First-principles data

Si in Fd3̄m, cleavage fracture on a (100) plane decorated with Bi_Si substitutional defects, 1.69 Bi atoms/nm² (1 per 4 primitive surface cells), charge-neutral supercell, cleaved between atomic layers 1.36 Å apart by DFT-r2SCAN (remark: on a k-mesh that may miss the band edges) → calculated Eg with the two halves rigidly pulled apart by 0.25 Å 0.00 eV, calculated Eg with the two halves rigidly pulled apart by 0.45 Å 0.00 eV, calculated Eg with the two halves rigidly pulled apart by 0.54 Å 0.00 eV, calculated Eg with the two halves rigidly pulled apart by 0.65 Å 0.00 eV, calculated Eg with the two halves rigidly pulled apart by 0.9 Å 0.00 eV, calculated Eg with the two halves rigidly pulled apart by 1.4 Å 0.00 eV